First-principles data

hexagonal Ag3ScF6 in P6322 by r2SCAN (remark: has imaginary modes) => lowest phonon frequency ω_min (imaginary shown as negative) -20 1/cm, max. phonon frequency 575 1/cm